Calculated properties

formula & system & functional & remark & result \\
\hline
Si dangling bond (backed by two N and one O) near the interface of SiO2 on Si3N4 & 0.7 Å into the amorphous Si3N4 from interface 2, total charge 0, reaction: Si-H → bare Si + H on a nearby anion & r²SCAN + transition-state theory with a kT/h prefactor & one path at one site in one model; more than one step, with one saddle converged; not checked against measurements & log10 of the zero-point-corrected forward rate per second (at 125 °C) -15.6; log10 of the zero-point-corrected forward rate per second (at 400 °C) -3.7; log10 of the zero-point-corrected reverse rate per second (at 125 °C) -6.6; log10 of the zero-point-corrected reverse rate per second (at 400 °C) 1.6 \\
sulfur vacancy (V_S) close to the interface of single-layer MoS2 with h-BN & 1.5 Å into the monolayer MoS2 from interface 1, total charge +1, reaction: H in the S vacancy → the vacancy + H on a nearby anion & HSE06+D3(BJ) + transition-state theory with a kT/h prefactor & one path at one site in one model; may include a change elsewhere in the stack; not checked against measurements & log10 of the zero-point-corrected forward rate per second (at 125 °C) -9.2; log10 of the zero-point-corrected forward rate per second (at 400 °C) 0.1; log10 of the zero-point-corrected reverse rate per second (at 125 °C) -0.6; log10 of the zero-point-corrected reverse rate per second (at 400 °C) 5.1 \\
trivalent silicon defect (neighbors: 2 Ge + 1 O) near the interface of Si-lattice-matched strained Si0.75Ge0.25(001) with a HfO2-on-SiO2 dielectric & 0.4 Å into the Si0.75Ge0.25 from interface 4, the lower (001) face of Si0.75Ge0.25 against SiO2, total charge 0, reaction: among the atoms of Si• + H2S, a step that breaks Hf-S and forms Si-S and Hf-H & RPBE + transition-state theory with a kT/h prefactor & one path at one site in one model; a more direct path may be much lower; not checked against measurements & log10 of the zero-point-corrected forward rate per second (at 125 °C) 7.6; log10 of the zero-point-corrected forward rate per second (at 400 °C) 10.0; log10 of the zero-point-corrected reverse rate per second (at 125 °C) 10.4; log10 of the zero-point-corrected reverse rate per second (at 400 °C) 11.6 \\
Si dangling bond backed by two C and one N near the nitrided SiO2/4H-SiC(11-20) interface & 0.6 Å into the 4H-SiC from interface 2, total charge 0, reaction: Si-H → H in one of that atom's back bonds & r²SCAN + transition-state theory with a kT/h prefactor & one path at one site in one model; the same calculation in HSE06 missed its lab check & log10 of the zero-point-corrected forward rate per second (at 125 °C) -25.3; log10 of the zero-point-corrected forward rate per second (at 400 °C) -9.4; log10 of the zero-point-corrected reverse rate per second (at 125 °C) 9.2; log10 of the zero-point-corrected reverse rate per second (at 400 °C) 10.9 \\
Si_3≡Si• centre near the interface of SiO2 on Si0.75Ge0.25(001) strained to Si & 0.8 Å into the Si0.75Ge0.25 from interface 2, total charge 0, reaction: Si-H + H′2 → Si-H′ + HH′ & RPBE + transition-state theory with a kT/h prefactor & one path at one site in one model; the same calculation in HSE06 missed its lab check & log10 of the zero-point-corrected forward rate per second (at 125 °C) -16.5; log10 of the zero-point-corrected forward rate per second (at 400 °C) -4.3; log10 of the zero-point-corrected reverse rate per second (at 125 °C) -16.5; log10 of the zero-point-corrected reverse rate per second (at 400 °C) -4.3 \\
O vacancy near the amorphous SiO2/amorphous InGaZnO4 interface (model 2) & 2.3 Å into the amorphous InGaZnO4 from interface 1, total charge 0, reaction: the O vacancy + H2 → 2 H on its cations & HISS + transition-state theory with a kT/h prefactor & one path at one site in one model; not checked against measurements & log10 of the zero-point-corrected forward rate per second (at 125 °C) 1.0; log10 of the zero-point-corrected forward rate per second (at 400 °C) 6.1; log10 of the zero-point-corrected reverse rate per second (at 125 °C) -10.7; log10 of the zero-point-corrected reverse rate per second (at 400 °C) -0.8 \\
a Si dangling bond (backed by two Si and one Ge) near the interface of SiO2 on Si0.5Ge0.5(001) strained to Si & 0.8 Å into the Si0.5Ge0.5 from interface 2, total charge 0, reaction: Si• + H2 → Si-H + H & HISS + transition-state theory with a kT/h prefactor & one path at one site in one model; the released atom ends up bonded, not free; the same calculation in HSE06 missed its lab check & log10 of the zero-point-corrected forward rate per second (at 125 °C) -0.1; log10 of the zero-point-corrected forward rate per second (at 400 °C) 5.5 \\
an O vacancy near the interface of amorphous HfO2 on amorphous SiO2 & 1.5 Å into the amorphous SiO2 from interface 1, total charge +2, reaction: H in the O vacancy + H on a nearby anion → the vacancy + H2 & HISS + transition-state theory with a kT/h prefactor & one path at one site in one model; more than one step, with one saddle converged; the reactants have a lower arrangement; not checked against measurements & log10 of the zero-point-corrected forward rate per second (at 125 °C) -1.4; log10 of the zero-point-corrected forward rate per second (at 400 °C) 4.6 \\
N DB with three Ga back bonds near the Si3N4/GaN interfaces on the polar faces & 0.8 Å into the GaN from interface 2, the N face, (000-1), of GaN against Si3N4, total charge 0, reaction: N• + H2 → N-H + H & HSE06 + transition-state theory with a kT/h prefactor & one path at one site in one model; the released atom ends up bonded, not free; the reactants have a lower arrangement; not checked against measurements & log10 of the zero-point-corrected forward rate per second (at 125 °C) 10.9; log10 of the zero-point-corrected forward rate per second (at 400 °C) 12.0 \\
an S vacancy near the interface of amorphous Al2O3 on monolayer MoS2 & 1.5 Å into the monolayer MoS2 from interface 1, total charge 0, reaction: the S vacancy + H2 → 2 H on its cations & RPBE + transition-state theory with a kT/h prefactor & one path at one site in one model; not checked against measurements & log10 of the zero-point-corrected forward rate per second (at 125 °C) 4.1; log10 of the zero-point-corrected forward rate per second (at 400 °C) 8.0; log10 of the zero-point-corrected reverse rate per second (at 125 °C) 2.0; log10 of the zero-point-corrected reverse rate per second (at 400 °C) 6.7 \\
N dangling bond (backed by three Ga) near the interface of Al2O3 on GaN(0001) & 1.1 Å into the GaN from interface 2, the N face, (000-1), of GaN against Al2O3, total charge 0, reaction: N-H → bare N + H on a nearby anion & HSE06 + transition-state theory with a kT/h prefactor & one path at one site in one model; not checked against measurements & log10 of the zero-point-corrected forward rate per second (at 125 °C) -13.2; log10 of the zero-point-corrected forward rate per second (at 400 °C) -2.3 \\
a regular Al-O bond near the interface of amorphous Al2O3 on bixbyite In2O3(001) & 2.8 Å into the amorphous Al2O3 from interface 1, total charge 0, reaction: Al-O + H2 → Al-H + H-O & r²SCAN + transition-state theory with a kT/h prefactor & one path at one site in one model; the bonds that change differ from those named; not checked against measurements & log10 of the zero-point-corrected forward rate per second (at 125 °C) 3.3; log10 of the zero-point-corrected forward rate per second (at 400 °C) 7.4; log10 of the zero-point-corrected reverse rate per second (at 125 °C) 7.0; log10 of the zero-point-corrected reverse rate per second (at 400 °C) 9.6 \\
regular Si-O bond near the interface of SiO2 on the polar faces of GaN & 1.3 Å into the amorphous SiO2 from interface 1, the Ga face, (0001), of GaN against SiO2, total charge 0, reaction: Si-O + HF → Si-F + H-O & HSE06 + transition-state theory with a kT/h prefactor & one path at one site in one model; not checked against measurements & log10 of the zero-point-corrected forward rate per second (at 125 °C) -10.9; log10 of the zero-point-corrected forward rate per second (at 400 °C) -1.0; log10 of the zero-point-corrected reverse rate per second (at 125 °C) -14.2; log10 of the zero-point-corrected reverse rate per second (at 400 °C) -2.9 \\
V_O near the GeO2/Ge(001) interface & 0.6 Å into the amorphous GeO2 from interface 1, total charge 0, reaction: Ge-Ge + HF → Ge-F + H-Ge & HISS + transition-state theory with a kT/h prefactor & one path at one site in one model; the bonds that change differ from those named; may include a change elsewhere in the stack; not checked against measurements & log10 of the zero-point-corrected forward rate per second (at 125 °C) -1.5; log10 of the zero-point-corrected forward rate per second (at 400 °C) 4.6 \\
nitrogen dangling bond with two Si back-bond neighbors near the interface between nitrided SiO2 and Si(001) & 1.9 Å into the amorphous SiO2 from interface 2, total charge 0, reaction: N-H → bare N + H on a nearby anion & HSE06 + transition-state theory with a kT/h prefactor & one path at one site in one model; not checked against measurements & log10 of the zero-point-corrected forward rate per second (at 125 °C) -24.9; log10 of the zero-point-corrected forward rate per second (at 400 °C) -9.2; log10 of the zero-point-corrected reverse rate per second (at 125 °C) 6.4; log10 of the zero-point-corrected reverse rate per second (at 400 °C) 9.3 \\
oxygen vacancy near the a-HfO2/a-In3GaZn2O8 interface & 0.1 Å into the amorphous HfO2 from interface 1, total charge +2, reaction: H in the O vacancy + H on a nearby anion → the vacancy + H2 & r²SCAN + transition-state theory with a kT/h prefactor & one path at one site in one model; not checked against measurements & log10 of the zero-point-corrected forward rate per second (at 125 °C) 8.4; log10 of the zero-point-corrected forward rate per second (at 400 °C) 10.5 \\